Calculated properties

1. 4H-SiC, C vacancy adjacent to interstitial H, quasi-cubic (k) C site, total magnetic moment 1 μB for q = +2 and 0 μB for q = +1, metastable configuration for q = +2: HISS (remark: one charge is never the lowest (negative U); one vibration describes it poorly; such barriers missed their lab check, and real ones can be far lower) Marcus hole-capture barrier, q = +1 0.01 eV